- baddeleyite-type hafnium(IV) oxide, Fe_{Hf}, charge +2, spin 3, about C1 symmetry, nucleus: O with 1 Fe at 2.21 Å and 2 Hf at 2.22 to 2.26 Å, 2.21 Å from the atom with the most spin: DFT-HSE06 (remark: a lower, rearranged state exists) net p-electron spin within the atom's projector augmented-wave sphere 0.764 electrons
- α-quartz silicon(IV) oxide, Vac_{Si}, charge -3, spin 1/2, about C1 symmetry, nucleus: O with 1 Si at 1.57 Å, 2.35 Å from the atom with the most spin: DFT-HSE06 (remark: HSE06, which gave the structure, may spread the hole too far) net p-electron spin within the atom's projector augmented-wave sphere 0.230 electrons